[DFT (PBE)] ordered PbS0.25Se0.75 in P4/mmm, (1 1 0) surface plane, 15.1 Å slab: E_vac − E_CBM = 3.64 eV
[HSE06+D3(BJ)] sellaite (magnesium fluoride), (0 0 1) surface plane, 4.6 Å slab: E_vac − E_CBM = 1.59 eV